KCaCuCl4 in P2_1/m
functional: r2SCAN+rVV10 shifted to the HSE06 gap
refractive index at 589 nm (along b): 1.73
refractive index at 589 nm (at 31° from c): 1.75
refractive index at 589 nm (at 12° from a): 1.78

KLiMnSe2 in I-4m2
functional: r2SCAN
volume: 24.1 Å³ per atom